Calculations on VTiNb2Si4 (Pmm2, #25) with GGA-PBE (remark: doubtful: it includes the strain energy of another functional's geometry) yield a formation energy of -0.34 eV per atom.
With GGA-PBE, we obtain for Pb2ZrHfO6 (P4/mmm) (remark: doubtful: it includes the strain energy of another functional's geometry) a formation energy of -2.50 eV per atom.
When La2Al2O6 (R-3c) is measured, the formation enthalpy is -3588 kJ/mol (298 K). Calculations on LaAlO3 (lanthanum aluminum oxide) (I4/mcm, #140) with MS2 (remark: doubtful: it includes the strain energy of another functional's geometry) yield a formation energy of -3.55 eV per atom.
Calculations on MoMg2N2Cl (P-6m2, #187) with LDA yield a formation energy of -0.84 eV per atom.
Calculations on ScTaO4 (scandium tantalate) (Cmmm, #65) with GGA-PBEsol yield a formation energy of -3.24 eV per atom.
With SevenNet-0 (machine-learned potential), we obtain for InZnNiP (P3m1, #156) a formation energy of -0.19 eV per atom.
Calculations on SnSi3C2Ge2 (Pmm2) with MACE-MPA-0 (machine-learned potential) (remark: doubtful: it relaxed to a cell whose proportions differ from the given one's by over 8%) yield a formation energy of 0.24 eV per atom.
Calculations on filled skutterudite Fe4TbP12 with GGA-PBE yield a formation energy of -0.62 eV per atom.